First-principles data

1. rhombohedral Bi2 Se2 Sn1 Te2 in No. 160, sheet, 1-layer-thick film: LDA computed bandgap 0.17 eV
2. Hg2SSe in P3m1, (11-20) surface, 4.3 Å film: HSE06 computed bandgap 2.31 eV